First-principles data

hybrid DFT (HSE06) run on monoclinic HfO₂, substitutional Ca on the Hf site neighboring substitutional N on the O site (Ca_Hf–N_O), charge 0, spin 1/2, on the O site with 3 Hf at a mean 2.08 Å, about C1 symmetry, nucleus: O with 3 Hf at 2.05 to 2.12 Å, 2.53 Å from the atom with the most spin finished: principal ¹⁷O hyperfine value (smallest in size) = -2.06 MHz, principal ¹⁷O hyperfine value (middle in size) = -2.32 MHz, principal ¹⁷O hyperfine value (largest in size) = -17.8 MHz, core-polarization part of the isotropic ¹⁷O hyperfine coupling = 3.99 MHz